We ran DFT-HSE06 on C16H24Cl4N2Pd [C2] and found that its theoretical band gap is 3.46 eV.
When monoclinic Y₄PdTe₂Se [P2/m] is calculated with DFT-HSE06, the theoretical band gap is 0.00 eV.
We ran DFT-HSE06 on monoclinic CuGaGe₁₃Si₁₇ [Pm] and found that its theoretical band gap is 0.00 eV.
When hexagonal PdCrS₂ [P6₃/mmc] is calculated with DFT-HSE06, the theoretical band gap is 0.00 eV.
When monoclinic LaAc(BO₃)₂ [C2/c] is calculated with DFT-HSE06, the theoretical band gap is 6.23 eV.
When monoclinic Ba₂Mg₂As₂O [C2/m] is calculated with DFT-HSE06, the theoretical band gap is 1.89 eV.
When tetragonal Ba₄Zr₃O₁₀ [I4/mmm] is calculated with GW (G0W0 from r²SCAN), the theoretical band gap is 5.22 eV.
We ran DFT-HSE06 on monoclinic MgSn₅Te₆ [C2/m] and found that its theoretical band gap is 0.38 eV.
When cubic MgHfCoIr [F-43m] is calculated with DFT-r2SCAN, the theoretical band gap is 0.00 eV.
When SrPt3Au2 [P6/mmm] is calculated with DFT-HSE06, the theoretical band gap is 0.00 eV.
We ran r²SCAN+U on orthorhombic CdCoSnO₄ [Imma] and found that its theoretical band gap is 0.97 eV.
When tetragonal NiPd₅S [P4/mmm] is calculated with DFT-HSE06, the theoretical band gap is 0.00 eV.
We ran r²SCAN+rVV10 on monoclinic CsLi₂ICl₂ [P2₁/m] and found that its theoretical band gap is 5.45 eV.
We ran DFT-HSE06 on tetragonal Mg₁₄CoCrO₁₆ [P4/mmm] and found that its theoretical band gap is 0.00 eV.
When hexagonal AuIn₆Ge₂ [P-62m] is calculated with DFT-r2SCAN, the theoretical band gap is 0.00 eV.
We ran DFT-r2SCAN on orthorhombic Y₃Sc₂Zn₃ [Immm] and found that its theoretical band gap is 0.00 eV.
We ran DFT-HSE06 on tetragonal LaInOSe₂ [P4/nmm] and found that its theoretical band gap is 1.73 eV.
When rhombohedral Ba₃Gd₄O₉ [R32] is calculated with DFT-HSE06, the theoretical band gap is 4.60 eV.
When monoclinic Ag₄Zn₆F₁₉ [C2] is calculated with DFT-HSE06, the theoretical band gap is 0.18 eV.
When rhombohedral Sr₃Pt₈Ag [R3m] is calculated with DFT-r2SCAN, the theoretical band gap is 0.00 eV.
We ran DFT-HSE06 on monoclinic K₃NaPu₂O₆ [C2/m] and found that its theoretical band gap is 2.69 eV.
When tetragonal FeIr₂Pt [I-4m2] is calculated with DFT-HSE06, the theoretical band gap is 0.00 eV.
When orthorhombic RaSrGa₄O₈ [Imm2] is calculated with DFT-HSE06, the theoretical band gap is 4.83 eV.
We ran DFT-r2SCAN on orthorhombic Ba₂Zn₃ [Immm] and found that its theoretical band gap is 0.00 eV.
When CsCu3O2 [P-3m1] is calculated with DFT-r2SCAN, the theoretical band gap is 1.74 eV.
We ran r²SCAN+rVV10 on CsNa2Pu2Br7 [I4/mmm] and found that its theoretical band gap is 0.00 eV.
We ran DFT-HSE06 on monoclinic Fr₂Cu₃FeF₁₂ [C2/m] and found that its theoretical band gap is 0.00 eV.
We ran DFT-r2SCAN on monoclinic Nb₄Ru [C2/m] and found that its theoretical band gap is 0.00 eV.
We ran DFT-HSE06 on tetragonal AcOAt [P4/nmm] and found that its theoretical band gap is 4.06 eV.
We ran DFT-r2SCAN on orthorhombic La₃AcO₄Cl₄ [Pmm2] and found that its theoretical band gap is 4.60 eV.
When monoclinic CsRbGeSe₂S [C2/m] is calculated with DFT-HSE06, the theoretical band gap is 2.95 eV.
When trigonal Sr₃Cu₂RhO₉ [P-3m1] is calculated with DFT-r2SCAN, the theoretical band gap is 0.20 eV.